{"formula": "TiTaHfRu3", "sg": "P3m1", "xc": "SOGGA", "ΔHf [eV atom⁻¹]": -0.59}